Computed values

According to r2SCAN, Mo5Ag(110) surface in C2/m, No. 12 (7.7-Å-thick slab) has a work function of 3.93 eV.
According to HSE06, a neutral vacancy on the C sublattice (next to 3 Hf and 3 Mo) in Hf4MoC3N2 in R-3m, No. 166 (cell size N_atoms = 30) has a density of states within about 0.4 eV of the Fermi level of 0.200 states/eV per atom.
At the rVV10 level, a sheet of YBiO2I2 in P4mm (3 layers) shows a computed smallest direct gap of 1.841 eV.
According to MACE-MPA-0 (machine-learned potential), a neutral Ni antisite on the Co site in Ti2CoNi2Si4 in P3m1, No. 156 (36-atom supercell, elemental reference states) has a formation energy of 0.03 eV.